Calculated properties

triclinic AlGa5P2As4 (#1); r2SCAN meta-GGA (remark: doubtful: it includes the strain energy of another functional's geometry); ΔE_mix vs. Imm2 Ga3PAs2 and Imm2 Al3PAs2 2.674 meV/atom
Al5GaP2As4 (Cm); r2SCAN meta-GGA (remark: doubtful: it includes the strain energy of another functional's geometry); ΔE_mix vs. Imm2 Ga3PAs2 and Imm2 Al3PAs2 3.602 meV/atom